sulfur at the Σ7 (21$\bar{3}$0)[0001] symmetric tilt grain boundary in hcp ruthenium (substitutional at the most compressed Ru site, one solute per 0.61 nm²) was studied in r²SCAN (remark: this method missed its lab check), where its impurity segregation energy with respect to the substitutional position in bulk Ru (negative = attractive) equals -2.39 eV.